{"compound": "tetragonal Hf2TiNbN4", "space_group": "I-4m2", "method": "SevenNet-l3i5 (machine-learned potential)", "elastic constant C44 [GPa]": 76.35, "Poisson's ratio (Hill average)": 0.330, "longitudinal speed of sound in a polycrystal [km/s]": 6.271, "transverse speed of sound in a polycrystal [km/s]": 3.162, "elastic Debye temperature [K]": 473.4}
{"compound": "tetragonal HfSiC2", "space_group": "P-4m2", "system": "+1.5% (001) biaxial strain", "method": "PBEsol", "elastic constant C44 [GPa]": 30.81, "energy relative to the unstrained cell [meV/atom]": 4.439, "mean in-plane stress, positive in tension [GPa]": 3.610, "Poisson's ratio (Hill average)": 0.373, "longitudinal speed of sound in a polycrystal [km/s]": 5.564, "transverse speed of sound in a polycrystal [km/s]": 2.501}
{"compound": "rhombohedral Mg2PI", "space_group": "R-3m", "method": "PET-OMat-S+D3(BJ) (machine-learned potential)", "elastic constant C44 [GPa]": 18.71, "Poisson's ratio (Hill average)": 0.244, "longitudinal speed of sound in a polycrystal [km/s]": 4.817, "transverse speed of sound in a polycrystal [km/s]": 2.802, "elastic Debye temperature [K]": 326.9}
{"compound": "trigonal TiMoC", "space_group": "P3m1", "method": "PET-OMat-S (machine-learned potential)", "remark": "doubtful: the cell is unstable against strain in DFT", "elastic constant C44 [GPa]": 65.48, "Poisson's ratio (Hill average)": 0.317, "longitudinal speed of sound in a polycrystal [km/s]": 6.934, "transverse speed of sound in a polycrystal [km/s]": 3.591, "elastic Debye temperature [K]": 513.2}